compound; system; functional; remark; a-axis Born effective charge averaged over the Li atoms [e]; site-averaged b-axis Born effective charge of lithium [e]; Born effective charge along c averaged over all Li ions [e]; a-axis Born effective charge averaged over the O atoms [e]; site-averaged b-axis Born effective charge of oxygen [e]; Born effective charge along c averaged over all O ions [e]
B1 MgO in which 2 Mg atoms are replaced by Sc and 2 more by Li, in 16 formula units; stress-free C2/m structure, most stable ordering found, pseudocubic frame with a ≤ b ≤ c; PBEsol on r²SCAN+rVV10 geometries; not checked against measurements; 1.03; 1.06; 1.06; -2.09; -2.07; -2.07